DFT results

## TlAgTe in Pnma
HSE results
calculated band gap E<sub>g</sub>: 1.09 eV